DFT results

Task: estimate the r²SCAN + spin-orbit coupling result for holes in PdSi3P2 [P1, No. 1] (remark: The undoped crystal's own electrons and holes change the coefficient by 10 μV/K or more up to 10¹⁸ per cm³ at 300 K, up to 10¹⁹ at 600 K and up to 10²⁰ at 900 K, and the second set's often at heavier doping and lower temperature too. Those values, of which some even have their sign reversed, hang on the gap, and on giving electrons and holes the same relaxation time. r2SCAN usually makes a gap too narrow. HSE06 gives these bands a gap of 0.35 eV).
Answer: 600 K Seebeck coefficient when doped to 1e+18 carriers per cubic centimeter 0 μV K⁻¹

Q: What does r²SCAN+rVV10 give for TaSe4Cl6 [P-1, No. 2]?
A: The energy above hull (E_hull) is 36 meV/atom, the crystal binding energy relative to isolated atoms is 3.40 eV per atom, the mass per unit volume is 3.87 g cm⁻³ and the DFT+SOC formation energy is -0.939 eV per atom.

Q: What does r²SCAN+rVV10 give for the 197Au Mössbauer spectrum of Au2P2Se6 [C2/m]?
A: The ΔEQ(Au) is 1.37 mm/s, the gold electric field gradient (Vzz) is 12.9 ×10²¹ V/m² and the quadrupole asymmetry parameter for gold is 0.11.

Q: What does r²SCAN give for the lanthanum aluminum vanadium selenide La3AlVSe7 [P6_3, No. 173]?
A: The paramagnetic Curie temperature θp is -234 K and the max. magnon speed is 27 km/s.